With vdW-DF-cx, we obtain for Bi$_2$ScS$_4$Br (C2/m, no. 12) a calculated band gap of 1.71 eV. With r2SCAN, we obtain for Ba$_3$Fe$_2$IrO$_9$ (R3m, no. 160) a density of 6.99 g cm⁻³, a decomposition energy ΔE$_d$ (compound minus competing phases) of 32 meV per atom, a cohesive energy of 5.33 eV per atom and an electronic DOS g(E$_F$) of 0.26 per eV per atom. With HSE06, we obtain for YCuGeS$_3$ (Cmcm, no. 63) a calculated minimum vertical gap between the valence and conduction bands of 2.30 eV, a density of 4.46 g cm⁻³ and a decomposition energy ΔE$_d$ (compound minus competing phases) of 178 meV per atom. With PBE, we obtain for Cu$_3$B$_4$S$_8$ (P-4, no. 81) a density of 3.66 g cm⁻³, a decomposition energy ΔE$_d$ (compound minus competing phases) of 23 meV per atom, a cohesive energy of 4.34 eV per atom and an electronic DOS g(E$_F$) of 0.46 per eV per atom.